amorphous InGaZnO4 (cooled at 3 K/ps), O atom (bonded to 3 In and 1 Ga; 2.82 Å from the defect) at an O vacancy (charge 0; the missing O was bonded to 3 In and 1 Zn; nearest metals Zn at 1.7 Å, In at 1.8 Å, In at 2.6 Å, In at 3.1 Å and In at 3.3 Å) by r2SCAN meta-GGA (remark: not checked against measurements; a learned potential made the glass; with the core hole its sign may differ) → initial-state ΔBE(O 1s) vs. the O mean in the defect-free film 0.33 eV, initial-state O 1s core-level shift (CLS) from the same atom's binding energy in the pristine structure -0.05 eV
clean Mo(110) surface, Hf atom (bonded to 4 Br, and to 4 Mo of the surface) of intact adsorbed HfBr4, coverage = 0.89/nm2 by RPBE ΔSCF on r2SCAN+rVV10 geometries (remark: not checked against measurements; partly dissociated, with a bond stretched by over 18%; less sure for a transition metal in a compound) → E$_{B}$(Hf 4f7/2) + Φ(adsorbate-free surface) − E$_{B}$(Hf 4f7/2 of Hf bonded to 4 Br in gas-phase HfBr$_{4}$) -3.90 eV
amorphous SiO$_{2}$ surface with an OH density of 4.1 nm⁻², reaction O-[C6H15Si]* + MoO2Cl2 → O-MoOCl2(O[C6H15Si])* at a full inhibitor layer of butyl(dimethylamino)dimethylsilane (bound by SiMe2(nBu)(NMe2) + H* → SiC6H15* + C2H7N; 2.1 per nm²), less one molecule per cell,, A = 1.45 nm², P = 10 Pa by transition-state theory on HSE06-D3(BJ)//r2SCAN+rVV10 (remark: not checked against measurements; an unconfirmed saddle; one patch of a glass that a learned potential made; the product can fall back, so it assumes a further step that takes 1 s; the slab has a lower form; with estimated vibrations) → log10 of the site-normalized net reaction rate in s⁻¹ at 250 °C, with competing channels neglected -8.7, log10 of the site-normalized net reaction rate in s⁻¹ at 400 °C, with competing channels neglected -9.0, log10 of the site-normalized net reaction rate in s⁻¹ at 550 °C, with competing channels neglected -9.9
interstitial H in amorphous In-Zn oxide (In:Zn = 1:3), 153-atom sample no. 2 by r2SCAN + transition-state theory (remark: a learned potential made the glass; the activation energy is too high, to judge by measurements) → diffusion activation energy of the defect (charge state +1, 100–400 °C) 1.48 eV, log10 of the Arrhenius prefactor of the diffusivity in cm²/s for charge +1 between 100 and 400 °C -0.4